DFT results

According to HISS + one-dimensional multiphonon theory with HSE06 coupling, a vacant Ti site in rutile TiO<sub>2</sub> (P4<sub>2</sub>/mnm) (spin magnetic moments of 2 and 1 μB in charge states 0 and -1, respectively) (remark: one charge is never the lowest (negative U); one vibration describes it poorly; depends on the cell's size; the host also self-traps holes; other routes probably dominate; such values missed their lab check badly, and real capture can be far faster) has a σ<sub>p</sub>(T = 300 K) for direct multiphonon capture of a hole at a defect of charge -1 of 1e-14 cm².
At the r2SCAN + one-dimensional multiphonon theory with HSE06 coupling level, a substitutional In impurity at the Al site in α-Al<sub>2</sub>O<sub>3</sub> (R-3c) (spin magnetic moments of 1 and 0 μB in charge states +1 and 0, respectively) (remark: one charge would lose its carrier to a band; depends on the cell's size; from an extrapolated curve; other routes probably dominate; such values missed their lab check badly, and real capture can be far faster) shows a σ<sub>p</sub>(T = 300 K) for direct multiphonon capture of a hole at a defect of charge 0 of 8.9e-21 cm².
According to r2SCAN + one-dimensional multiphonon theory with HSE06 coupling, Au at a substitutional site paired with O in an interstitial position in diamond cubic Si (spin magnetic moments of 1 and 0 μB in charge states 0 and -1, respectively) (remark: other routes probably dominate; such values missed their lab check badly, and real capture can be far faster) has a direct nonradiative multiphonon electron capture cross section at T = 300 K, initial charge state 0 of 7e-17 cm².
According to HSE06 + one-dimensional multiphonon theory, a substitutional S impurity at the C site paired with a vacant C site in 4H-SiC (P6<sub>3</sub>mc) (at the h site of C and the k site of C, spin moment 1 μB in charge state +3 and 0 μB in charge state +2) (remark: the pair isn't bound at some charges; the repulsion is overstated; such values missed their lab check badly, and real capture can be far faster) has a σ<sub>p</sub>(T = 300 K) for direct multiphonon capture of a hole at a defect of charge +2 of 2.7e-19 cm², a σ<sub>p</sub>(T = 150 K) for direct multiphonon capture of a hole at a defect of charge +2 of 1.1e-20 cm², a σ<sub>p</sub>(T = 450 K) for direct multiphonon capture of a hole at a defect of charge +2 of 1.1e-18 cm², a hole capture coefficient C<sub>p</sub> at 300 K by direct multiphonon capture, initial charge state +2 of 2.4e-12 cm³/s and an activation energy of the hole capture cross section near 300 K for charge state +2 of 0.10 eV.
According to r2SCAN + one-dimensional multiphonon theory with HSE06 coupling, As on O's site in monoclinic ZrO2 (P21/c) (on the O site with 3 Zr neighbours at a mean 2.09 Å, net spin 0 μB at charge +3 and 1 μB at charge +2, in a metastable form at charge +3) (remark: it has rearranged away from the named sites; one charge is never the lowest (negative U); the host also self-traps holes; the repulsion is overstated; such values missed their lab check badly, and real capture can be far faster) has a σ<sub>p</sub>(T = 300 K) for direct multiphonon capture of a hole at a defect of charge +2 of 3.4e-21 cm².
At the DD-r2SCAN + one-dimensional multiphonon theory with HSE06 coupling level, a substitutional Sc impurity at the Sn site in cassiterite (SnO<sub>2</sub>) (spin magnetic moments of 2 and 1 μB in charge states +1 and 0, respectively) (remark: from an extrapolated curve; such values missed their lab check badly, and real capture can be far faster) shows a σ<sub>p</sub>(T = 300 K) for direct multiphonon capture of a hole at a defect of charge 0 of 1.2e-14 cm².
According to r2SCAN + one-dimensional multiphonon theory with HSE06 coupling, a substitutional Y impurity at the Zr site paired with a vacant O site in ordered Hf<sub>0.5</sub>Zr<sub>0.5</sub>O<sub>2</sub> (Pc) (O site, 1 Hf + 2 Zr neighbours at a mean 2.11 Å, net moment 1 μB at charge 0 and 0 μB at charge -1, metastable form at charge -1) (remark: the pair isn't bound at some charges; such values missed their lab check badly, and real capture can be far faster) has a direct nonradiative multiphonon electron capture cross section at T = 300 K, initial charge state 0 of 3.2e-15 cm².
According to r2SCAN + one-dimensional multiphonon theory with HSE06 coupling, a substitutional Os impurity at the Ti site in tetragonal SrTiO<sub>3</sub> (I4/mcm) (spin magnetic moments of 2 and 1 μB in charge states 0 and -1, respectively) (remark: the carrier changes its orbital on the way; depends on the cell's size; may include a distortion of the host itself; from an extrapolated curve; other routes probably dominate; such values missed their lab check badly, and real capture can be far faster) has a σ<sub>p</sub>(T = 300 K) for direct multiphonon capture of a hole at a defect of charge -1 of 4e-22 cm².
At the HSE06 + one-dimensional multiphonon theory level, N in an interstitial position in zinc-blende GaAs (μ<sub>tot</sub>(q = +1) = 0 μB, μ<sub>tot</sub>(q = 0) = 1 μB, q = +1 in a metastable atomic configuration) (remark: such values missed their lab check badly, and real capture can be far faster) shows a σ<sub>p</sub>(T = 300 K) for direct multiphonon capture of a hole at a defect of charge 0 of 2.5e-15 cm², a σ<sub>p</sub>(T = 150 K) for direct multiphonon capture of a hole at a defect of charge 0 of 3e-15 cm², a σ<sub>p</sub>(T = 450 K) for direct multiphonon capture of a hole at a defect of charge 0 of 2.1e-15 cm², a hole capture coefficient C<sub>p</sub> at 300 K by direct multiphonon capture, initial charge state 0 of 3.9e-08 cm³/s and an activation energy of the hole capture cross section near 300 K for charge state 0 of -0.01 eV.
According to HSE06 + one-dimensional multiphonon theory, a substitutional Ag impurity at the Ge site in argutite (GeO<sub>2</sub>) (μ<sub>tot</sub>(q = +1) = 0 μB, μ<sub>tot</sub>(q = 0) = 1 μB, q = +1 in a metastable atomic configuration) (remark: from an extrapolated curve; other routes probably dominate; such values missed their lab check badly, and real capture can be far faster) has a direct nonradiative multiphonon electron capture cross section at T = 300 K, initial charge state +1 of 6.7e-23 cm², a direct nonradiative multiphonon electron capture cross section at T = 150 K, initial charge state +1 of 4.5e-23 cm², a direct nonradiative multiphonon electron capture cross section at T = 450 K, initial charge state +1 of 2.6e-22 cm², an electron capture coefficient C<sub>n</sub> at 300 K by direct multiphonon capture, initial charge state +1 of 1.5e-15 cm³/s and an activation energy of the electron capture cross-section near 300 K, charge state +1 of 0.06 eV.
According to HSE06 + one-dimensional multiphonon theory, a substitutional C impurity at the O site paired with H in an interstitial position in bixbyite In<sub>2</sub>O<sub>3</sub> (Ia-3) (spin magnetic moments of 1 and 0 μB in charge states +2 and +1, respectively) (remark: it has rearranged away from the named sites; one charge is never the lowest (negative U); a lower electronic state was found; other routes probably dominate; such values missed their lab check badly, and real capture can be far faster) has a direct nonradiative multiphonon electron capture cross section at T = 300 K, initial charge state +2 of 1.2e-15 cm², a direct nonradiative multiphonon electron capture cross section at T = 150 K, initial charge state +2 of 9.4e-16 cm², a direct nonradiative multiphonon electron capture cross section at T = 450 K, initial charge state +2 of 1.3e-15 cm², an electron capture coefficient C<sub>n</sub> at 300 K by direct multiphonon capture, initial charge state +2 of 3.1e-08 cm³/s and an activation energy of the electron capture cross-section near 300 K, charge state +2 of 0.01 eV.
According to r2SCAN + one-dimensional multiphonon theory with HSE06 coupling, a substitutional Sc impurity at the Hf site paired with a vacant O site in monoclinic HfO<sub>2</sub> (P2<sub>1</sub>/c) (O sublattice position coordinated by 3 Hf atoms, mean separation 2.08 Å, total spin magnetization 1 μB (charge state 0), 0 μB (charge state -1), metastable state of the -1 defect) (remark: other routes probably dominate; such values missed their lab check badly, and real capture can be far faster) has a direct nonradiative multiphonon electron capture cross section at T = 300 K, initial charge state 0 of 3.8e-17 cm².
At the r2SCAN + one-dimensional multiphonon theory with HSE06 coupling level, Os on In's site in zinc-blende InP (F-43m) (net spin 0 μB at charge +1 and 1 μB at charge 0) (remark: other routes probably dominate; such values missed their lab check badly, and real capture can be far faster) shows a σ<sub>p</sub>(T = 300 K) for direct multiphonon capture of a hole at a defect of charge 0 of 3.3e-23 cm².
According to r2SCAN + one-dimensional multiphonon theory with HSE06 coupling, Sb on Y's site in cubic Y2O3 (Ia-3) (on the Y site with 6 O neighbours at a mean 2.28 Å, net spin 0 μB at charge 0 and 1 μB at charge -1, in a metastable form at charge 0) (remark: one charge is never the lowest (negative U); one vibration describes it poorly; from an extrapolated curve; such values missed their lab check badly, and real capture can be far faster) has a direct nonradiative multiphonon electron capture cross section at T = 300 K, initial charge state 0 of 1.7e-17 cm².
At the r2SCAN + one-dimensional multiphonon theory with HSE06 coupling level, a substitutional Cu impurity at the Si site in sinoite (Si<sub>2</sub>N<sub>2</sub>O) (spin magnetic moments of 1 and 0 μB in charge states -2 and -3, respectively) (remark: the repulsion is overstated; depends on where the coupling is taken; such values missed their lab check badly, and real capture can be far faster) shows a direct nonradiative multiphonon electron capture cross section at T = 300 K, initial charge state -2 of 9.4e-21 cm².
At the HISS + one-dimensional multiphonon theory with HSE06 coupling level, a substitutional N impurity at the O site paired with a substitutional Sn impurity at the In site in InGaZnO<sub>4</sub> (P2/m) (in the cation-ordered cell, at the In site with 6 O nearest neighbours (average bond 2.19 Å) and the O site with 3 In and 1 Zn nearest neighbours (average bond 2.12 Å), spin moment 2 μB for charge +2 and 1 μB for charge +1, with the charge-+1 state metastable) (remark: one charge is never the lowest (negative U); the pair isn't bound at some charges; from an extrapolated curve; other routes probably dominate; depends on where the coupling is taken; such values missed their lab check badly, and real capture can be far faster) shows a direct nonradiative multiphonon electron capture cross section at T = 300 K, initial charge state +2 of 2.9e-21 cm².